Compound & Symmetry & Theory & Result \\
\hline
LaCo$_{2}$Al$_{2}$B & P4/mmm & r2SCAN & formation energy per atom -0.4 eV per atom \\
CaNiSn & C2/m & r2SCAN & modulus of the nickel nuclear quadrupole coupling e²Qq/h 14.9 MHz; highest-frequency Ni NQR line 8.11 MHz; electric field gradient V$_{zz}$ at Sn -18.4 ×10²¹ V/m²; asymmetry parameter η of the Sn EFG tensor 0.99 \\